* a free-standing (101) film of 8 cation layers cut from non-polar orthorhombic (Pbcn) HfO2, indexed on a 4.9 × 5.7 × 5.2 Å cell, with 2 H2O taken up on each face per 41 Å² cell: r²SCAN+rVV10 (remark: not checked against measurements; sensitive to the arrangement of H) unsigned vacuum potential jump ΔV_vac between opposite faces 0.00 eV
* (001)-cut slab of alpha-PbO2-type TiO2 (Pbcn) with 6 cationic layers and vacuum on both sides, 4.5 × 5.5 × 4.9 Å cell setting, 2×1 lateral supercell, uptake of 2 HF per 50 Å² of each surface: PBEsol on r²SCAN+rVV10 geometries (remark: not checked against measurements; sensitive to the arrangement of H) unsigned vacuum potential jump ΔV_vac between opposite faces 0.00 eV
* a free-standing (201) film of 8 cation layers cut from antipolar orthorhombic (Pbca) Hf0.5Zr0.5O2, indexed on a 10.0 × 5.2 × 5.1 Å cell, Hf and Zr in alternate planes, with 3 H2O taken up on each face per 75 Å² cell: r²SCAN on r²SCAN+rVV10 geometries (remark: not checked against measurements; sensitive to the arrangement of H) unsigned vacuum potential jump ΔV_vac between opposite faces 0.35 eV
* free-standing (201) slab of antipolar orthorhombic (Pbca) ZrO2 with 8 cation layers, Miller indices referred to a 10.1 × 5.3 × 5.1 Å cell, 6 H2O adsorbed per 75 Å² surface cell on each side: r²SCAN on r²SCAN+rVV10 geometries (remark: not checked against measurements; some molecules are loosely bound and turn easily; sensitive to the arrangement of H) unsigned vacuum potential jump ΔV_vac between opposite faces 0.00 eV